First-principles data

With PBE+U, we obtain for PtMnLi2O4 (space group P2/c) a largest local magnetic moment (spin contribution) of 4.590 μB.
Calculations on ordered Cs0.5K1.5VF6 (space group P-4m2) with PBE+U yield a largest local magnetic moment (spin contribution) of 0.980 μB.
With PBE+U, we obtain for CuNiGaF6 (space group P321) a largest local magnetic moment (spin contribution) of 1.830 μB.
With PBE, we obtain for MnP-type FeAs (space group Pnma) ((010) in-plane biaxial strain of -1.2%) a largest local magnetic moment (spin contribution) of 1.085 μB, a strain-induced change in total energy of 3.581 meV/atom and a half-trace of the in-plane stress tensor (compression negative) of -3.250 GPa. As measured, unstrained FeAs (MnP type, Pnma) has an ordered moment of 0.5 μB (for Fe, double helix magnetic order).